rev-vdW-DF2 run on SiCl2N(CH3)2/MoSi2(110) (tetragonal phase, Mo/Si-terminated) (remark: some starts fell apart, so it may be short-lived) finished: shortest N–Si bond length between adsorbate and surface = 2.04 Å, shortest Si–Mo bond length between adsorbate and surface = 2.48 Å, minimum Si(ads)-Si(surf) bond distance = 2.84 Å, internal C-N bond length of the adsorbate = 1.48 Å, internal N-Si bond length of the adsorbate = 1.92 Å, longest Si–Cl bond in the adsorbed species = 2.14 Å